Simulation summary

When K3RhH6F12 (space group R-3) is calculated with r2SCAN+rVV10, the volume is 12 Å³/atom.
When CaSnO3 (space group R3c) is calculated with r²SCAN, the electronic permittivity is 3.90, the lowest optical vibration at Γ is 167 cm⁻¹, the highest vibration at Γ, with the longitudinal shift is 736 cm⁻¹ and the mean frequency of the polar vibrations is 227 cm⁻¹.
We ran r²SCAN on BaCN2 (space group I4/mcm) and found that its electron effective mass is 0.69 m_e.
When Ti2Ir2ZnSn2 (space group R3m) is calculated with r²SCAN, the theoretical Kane energy of the transition across the least direct gap is 0.26 eV.
We ran r2SCAN+D4 on GePoO4 (space group I41/amd) and found that its volume is 13 Å³/atom.
We ran an independent-particle absorption spectrum (r2SCAN, shifted to HSE06's gap) on LiAgGe2Te3 (space group Cm) (gap: HSE06, wavelength: 589, thickness: 500) and found that its theoretical height of the onset of absorption above the band gap is 0.10 eV, its spread of the onset of absorption between polarisations is 0.47 eV, its absorption coefficient at 589 nm is 49.14 per μm, its limiting solar efficiency of a film 500 nm thick is 29.4 %, its refractive index at 589 nm is 5.76 and its birefringence at 589 nm is 0.726.
We ran r2SCAN+U on KAgNiF6 (space group F-43m) and found that its formation energy is -1.9 eV/atom.
When PtSc2N2 (space group I4/mmm) is calculated with r²SCAN, the theoretical band gap is 0.0 eV.